Simulation summary

Task: estimate the ωB97X-D3(BJ) result for gaseous ClNO2⁻ (doublet, much stretched, anion of: nitryl chloride).
Answer: minimum internuclear distance r_min(N–O) 1.199 Å and N–Cl interatomic distance 2.599 Å